We ran vdW-DF on Mg₂Sr₃P₄ (C2/m, monoclinic) and found that its computed band gap is 0.00 eV. When Zr₄CoN₅ (I4/m, tetragonal) is calculated with optB88-vdW (remark: not the ground state), the density of states within about 0.2 eV of the Fermi level is 0.262 states/eV per atom, the spin polarisation near the Fermi level is -4.79 % and the largest spin moment on one atom is 2.014 μB. When Ga₂Ru₈TaZr₅ (P2/m, monoclinic) is calculated with DFT-r2SCAN, the shortest distance from Ta to its first shell of neighbours is 2.678 Å and the longest distance from Ta to its first shell of neighbours is 2.728 Å. When Ru₄Co₅ (I4/mmm, tetragonal) is calculated with rSCAN, the density of states within about 0.2 eV of the Fermi level is 0.929 states/eV per atom, the spin polarisation near the Fermi level is -18.70 % and the largest spin moment on one atom is 1.938 μB. We ran DFT-r2SCAN on PbMg₅SSe₅ (R3, rhombohedral) and found that its shear modulus (Hill average) is 13.51 GPa, its Young's modulus (Hill average) is 36.84 GPa, its elastic constant C11 is 66.56 GPa, its elastic constant C12 is 42.84 GPa and its elastic constant C13 is 34.05 GPa. We ran PBEsol+DMFT on Co₂PtFe₂Mn (Cmmm, orthorhombic) and found that its computed band gap is 0.00 eV. When Ni₄Pd₄Fe (C2/m, monoclinic) ((100) biaxial strain, ε = -1%) is calculated with DFT-PBEsol, the longest distance from Fe to its first shell of neighbours is 2.662 Å and the strain normal to the (100) plane is 0.862 %. When In₂Ni₃AgZr₂ (P4̄m2, tetragonal) (-1.5% [001] uniaxial strain) is calculated with r2SCAN+SOC, the density of states within about 0.2 eV of the Fermi level is 0.636 states/eV per atom.